{"formula": "hexagonal Mg5ZnGa2", "sg": "P6_3/mmc", "xc": "HSE06 hybrid DFT", "DOS near E_F (about ±0.4 eV) [states/eV per atom]": 0.238}
{"formula": "NbIr3", "sg": "Pm-3m", "case": "(311) surface, 4.7 Å film", "xc": "DFT (PBEsol)", "WF [eV]": 4.91}
{"formula": "(010) orthorhombic zinc titanium nitride surface", "sg": "Pna2_1", "case": "13.0 Å slab", "xc": "r2SCAN meta-GGA", "CBM depth below vacuum [eV]": 2.47}
{"formula": "B2 MoW", "sg": "Pm-3m", "xc": "DFT-LDA", "DOS near E_F (about ±0.4 eV) [states/eV per atom]": 0.557, "shear modulus (VRH average) [GPa]": 144.0, "modulus of elasticity (Hill average) [GPa]": 374.6, "polycrystalline Poisson's ratio ν (Hill average)": 0.301, "longitudinal wave velocity of the polycrystalline aggregate [km/s]": 5.747, "transverse elastic wave velocity in the polycrystal [km/s]": 3.067}
{"formula": "orthorhombic Pt2Cu5Ge", "sg": "Pbam", "xc": "r2SCAN meta-GGA", "calculated band gap [eV]": 0.00}
{"formula": "tetragonal PtPdAgGa", "sg": "P4mm", "case": "platinum-site zinc (ZnPt), 25% Zn-doped", "xc": "r2SCAN+D3(BJ)+SOC", "DOS near E_F (about ±0.4 eV) [states/eV per atom]": 0.304}
{"formula": "PdAuAg", "case": "film with its surfaces parallel to the (100) planes, slab thickness of about 9 Å, indexed in the ordered cell, Ag atoms nearest the surface replaced with Cu", "xc": "HSE06 hybrid DFT", "DOS near E_F (about ±0.2 eV) [states/eV per atom]": 0.250}
{"formula": "monoclinic Y2Sc2BBr5", "sg": "C2/m", "case": "bromine-site selenium (SeBr) (next to 3 Sc and 1 Y), on 1 of 15 sublattice sites", "xc": "r2SCAN+rVV10", "substitution energy E_sub [eV]": -0.17}
{"formula": "AlB2-type ScB2", "sg": "P6/mmm", "case": "C substituting for B, 1 in 16", "xc": "DFT (PBEsol)", "DOS near E_F (about ±0.4 eV) [states/eV per atom]": 0.292}
{"formula": "triclinic silver pyrotungstate", "sg": "P-1", "xc": "DD-r2SCANH", "calculated largest energy gap near the Fermi level [eV]": 3.464, "calculated energy separation between the highest filled and lowest empty states [eV]": 3.464}
{"formula": "monoclinic La2BiO5", "sg": "C2", "xc": "DFT-LDA", "calculated largest energy gap near the Fermi level [eV]": 0.982, "calculated energy separation between the highest filled and lowest empty states [eV]": 0.982}
{"formula": "(100) tetragonal Mg3Si2 surface", "sg": "P4_32_12", "case": "10.4 Å slab", "xc": "MS-PBEl", "remark": "doubtful: it includes the strain energy of another functional's geometry", "surface energy γ [J/m2]": 0.70}
{"formula": "(010) monoclinic Pb4SSeTe2 surface", "sg": "C2/m", "case": "8.8 Å slab", "xc": "r2SCAN meta-GGA", "calculated band gap [eV]": 1.38}
{"formula": "tetragonal MgHgTe2", "sg": "I-42d", "case": "tellurium-site chlorine (ClTe), on 1 of 20 sublattice sites", "xc": "DFT (PBEsol)", "remark": "doubtful", "substitution energy E_sub [eV]": -0.56}
{"formula": "(110) monoclinic Pd7Al3 surface", "sg": "C2/m", "case": "15.4 Å slab", "xc": "vdW-DF3-opt1", "remark": "doubtful: it includes the strain energy of another functional's geometry", "surface energy γ [J/m2]": 1.96}
{"formula": "hexagonal Sc6CuTe2", "sg": "P-62m", "case": "neutral vacant scandium site (VSc) (11-fold site), 27-atom simulation cell, with respect to the elemental phases", "xc": "HSE06 hybrid DFT", "remark": "doubtful: it includes the strain energy of another functional's geometry", "defect formation energy [eV]": 1.78}